Calculated properties

Crystal, Symmetry, Functional, Average distance from Ga to its 2 nearest neighbors [Å]
AlGa4N3As2, #1, HSE06, 2.006
Al4GaN3As2, #1, HSE06, 2.031